Computed values

crystal; space group; case; functional; surface energy [J/m²]
BiGaMnO₅; #55; (121) surface plane; r2SCAN+U; 1.0
Ce2Ni3ZnSi4; P-4m2; (001) surface; r2SCAN meta-GGA; 1.6
Ca2InRuO6; C2/m; (31-1) surface; r2SCAN meta-GGA; 1.2
CuDy₃O; #63; (041) surface plane; r2SCAN meta-GGA; 1.2